Computed values

Crystal & Space group & Case & Method & Remark & Result \\
\hline
orthorhombic hafnium disilicide (HfSi2) & Cmcm & unsupported 0.83-nm-thick nanosheet with (110) faces, made, 14 atomic planes, both surfaces truncated at the Si plane 0.38 Å above the next Si plane, current in the [001] direction at 300 K & PBEsol + non-self-consistent spin-orbit coupling on rescaled r²SCAN geometries & not checked against measurements & ballistic conductance divided by width (G_b/W) 4.46 G₀/nm; ballistic conductance per unit cross-sectional area 0.420 ×10¹⁵ S/m²; (G_bal/A)/(G_bal/A)_bulk 1.01; conductivity ratio σ/σ_bulk assuming equal, constant relaxation times 0.616 \\
amorphous Ga-Zn-O with Ga:Zn = 5:1 & - & Ga atom (with a share of the trapped electrons; neighbours O at 1.84, 1.89 and 1.93 Å; nearest metal Ga at 2.39 Å; 2.46 Å from the defect) at an O vacancy holding one H (charge -1; as H on metal; the missing O was bonded to 3 Ga; nearest metals Ga at 1.9 Å, Ga at 2.0 Å, Ga at 2.5 Å, Ga at 2.9 Å and Zn at 3.0 Å) & LAK ΔSCF on r²SCAN geometries & not checked against measurements; a learned potential made the glass; metals trap two of the electrons; includes a lasting rearrangement of the glass; without the cell's charged background, about 0.2 eV higher per unit of positive charge & Ga 2p core-level binding energy shift relative to the Ga average in the defect-free film -0.97 eV \\